Computed values

Compound & System & Functional & Remark & Result \\
\hline
Mn diffusion along the Σ7 (321)[-111] symmetric tilt grain boundary in fcc Cu & - & r2SCAN & this method missed its lab check & activation energy for diffusion along [-111] (including any defect formation energy) 1.38 eV; activation energy for diffusion along [1-45] (including any defect formation energy) 1.38 eV; activation energy in the easiest direction minus the bulk value -0.50 eV; E$_a$,gb(min) − E$_a$,bulk + ΔE$_{seg}$ -0.87 eV \\
B-tantalum pentoxide & interstitial N, in the growth that favours it most, with chemical potentials relative to the elements of -1.03 eV for N & r2SCAN with HSE06 band edges & a lower state may be missing; not checked against measurements & formation energy in the +4 charge state with the Fermi level at the valence band maximum -2.25 eV \\
polar orthorhombic (Pca21) HfO$_2$ with Sc on 6.25% of the cation sites and Mo on 3.12% of the cation sites & stress-free, one quasi-random Hf29Sc2MoO64 cell, single domain, axis 1 the long one and 3 along the polarization as counted from fluorite & PBEsol & not checked against measurements & C44 88 GPa; C55 86 GPa; C66 127 GPa \\
substitutional N on the O site in amorphous Ga-Zn-O (Ga:Zn = 1:2) & at an O site originally bonded to Ga at 1.77 Å, Zn at 1.90 Å, Zn at 1.96 Å & HISS & a learned potential made the glass; not checked against measurements, and a related check on crystals missed; one site in one model & (+/-) transition level below the conduction band 1.20 eV; (+/-) transition level above the valence band 2.46 eV \\